Calculated properties

## Ag(110) on top of SrY2O4(001)
r2SCAN+rVV10 results
shortest film–substrate distance: 2.22 Å
interface dipole Δ: 1.04 eV

## NiAl(110) on top of Lu2Ti2O7(110)
r2SCAN+rVV10 results
shortest film–substrate distance: 1.86 Å
interface dipole Δ: 1.52 eV

## Sc3InN(100) on top of TaN(11-20) (P-62m)
r2SCAN+rVV10 results
shortest film–substrate distance: 2.06 Å

## Au(111) on top of CdSnAs2(110)
r2SCAN+rVV10 results
shortest film–substrate distance: 2.52 Å
interface dipole Δ: 0.688 eV

## Cu3Al(021) on top of CaZn2As2(0001), lattice match 2
r2SCAN+rVV10 results
shortest film–substrate distance: 2.39 Å
interface dipole Δ: 0.584 eV

## FePt(100) on top of tetragonal HfO2(001), lattice match 2
r2SCAN+rVV10 results
shortest film–substrate distance: 2.00 Å
interface dipole Δ: -0.550 eV

## Pnma Co2Si(100) on P63/mmc YCuO2(10-10)
r2SCAN+rVV10 results
shortest film–substrate distance: 1.85 Å
interface dipole Δ: 0.461 eV

## PrCd(110) on top of Zn2SiO4(11-20)
r2SCAN+rVV10 results
shortest film–substrate distance: 2.23 Å
interface dipole Δ: -2.23 eV

## I4/mmm VNi3(001) on P213 RuSi(100)
r2SCAN+rVV10 results
shortest film–substrate distance: 2.30 Å
interface dipole Δ: 0.117 eV

## PtSi(100) on top of BaZrO3(100), lattice match 2
r2SCAN+rVV10 results
shortest film–substrate distance: 1.63 Å
interface dipole Δ: 4.16 eV

## Pt2Si(112) on top of WS2(0001)
r2SCAN+rVV10 results
shortest film–substrate distance: 2.52 Å
interface dipole Δ: 0.655 eV

## TaAs2(100) on top of AlInN2(010) [wurtzite (10-10)]
r2SCAN+rVV10 results
shortest film–substrate distance: 2.01 Å
interface dipole Δ: 1.09 eV